[rev-vdW-DF2] Al(CH3)2Cl* → Al(CH3)2* + Cl* on W(110) (remark: this method missed its lab check; it probably has a faster way to split): intrinsic activation energy of the surface step, from the adsorbed reactant = 0.02 eV, apparent activation energy relative to the gas-phase reactant = -2.06 eV
[r2SCAN+rVV10//rev-vdW-DF2] the reaction CHOH* → COH* + H* on Al/Rh-terminated RhAl(110) (remark: the same calculation in rev-vdW-DF2 missed its lab check): intrinsic activation energy of the surface step, from the adsorbed reactant = 0.62 eV